Computed values

We ran v2-sregTM on Pb$_4$ZnSnHg$_2$Te$_8$ (#12) and found that its density of states within about 0.4 eV of the Fermi level is 0.269 states/eV per atom.

When an iron-for-cobalt substitution (site 1 of 4) in Co$_3$Pd$_2$ (#187) (16.7% Fe-doped) is calculated with LDA, the density of states within about 0.4 eV of the Fermi level is 1.188 states/eV per atom, the spin polarisation near the Fermi level is -47.41 %, the net spin moment of the cell is 12.34 μB and the largest spin moment on one atom is 2.601 μB.

We ran r²SCAN on a titanium-for-zirconium substitution in Zr$_2$Zn$_3$Al$_3$ (#47) (on 1 of 8 sublattice sites) and found that its density of states within about 0.4 eV of the Fermi level is 0.282 states/eV per atom.

We ran r2SCAN+rVV10 on a neutral missing cobalt atom in Nb$_2$IrCo$_3$ (#194) (periodic cell with 36 atoms) (remark: doubtful: the cells may be in different spin or electronic states, so their differences needn't come from the stated change) and found that its density of states within about 0.4 eV of the Fermi level is 1.121 states/eV per atom and its net spin moment of the cell is 27.36 μB.

When SrPdZnGe$_2$ (#119) is calculated with HISS, the density of states within about 0.4 eV of the Fermi level is 0.254 states/eV per atom.

When a neutral missing aluminum atom in Sc$_6$Al$_2$CN (#225) (periodic cell with 40 atoms) is calculated with LDA, the density of states within about 0.4 eV of the Fermi level is 0.595 states/eV per atom.

When a zirconium-for-yttrium substitution in Y$_3$Pt$_2$Au$_3$ (#157) (on 1 of 9 sublattice sites) is calculated with PBEsol+SOC, the density of states within about 0.4 eV of the Fermi level is 0.574 states/eV per atom.

When a lithium-for-gold substitution in YbAu$_4$ (#12) (on 1 of 24 sublattice sites) is calculated with HSE06, the density of states within about 0.4 eV of the Fermi level is 0.360 states/eV per atom.